bare, unpassivated (110) RuAl, surface Ru atom (bonded to 6 Al and 4 Ru, and to O of the adsorbate; level with the adsorbate-free surface's top heavy atom; one of 4 alike) beside reacted O2 (split into 2 × O (on Al and Ru)), adsorbed at an areal density of 1.00/nm² by r²SCAN+rVV10 (remark: other products may be lower) → length of the shortest ruthenium–aluminum bond 2.53 Å, max. Ru-Al bond distance 2.61 Å, shortest Ru–Ru bond 2.92 Å, maximum Ru–Ru bond length 3.07 Å, distance from surface Ru to the bonded O atom of the adsorbate 2.37 Å